When AgSe2 (space group Pnnm) (temperature: 300) is calculated with PET-MAD, anharmonic (SCPH), static frequency at 300 K, on a structure that the potential relaxed and DFT didn't, the static frequency of the lowest-lying zone-centre optic mode at room temperature by SCPH with a machine-learning interatomic potential is 36 cm^-1.
When Cs2Sb3Te6 (space group C2/m) (temperature: 300) is calculated with PET-OMAD, anharmonic (SCPH), static frequency at 300 K, on a structure that the potential relaxed and DFT didn't, the static frequency of the lowest-lying zone-centre optic mode at room temperature by SCPH with a machine-learning interatomic potential is 28 cm^-1.
When Ag2IrSc3 (space group P-3m1) (temperature: 300) is calculated with PET-MAD, anharmonic (SCPH), static frequency at 300 K, on a structure that the potential relaxed and DFT didn't, the static frequency of the lowest-lying zone-centre optic mode at room temperature by SCPH with a machine-learning interatomic potential is 73 cm^-1.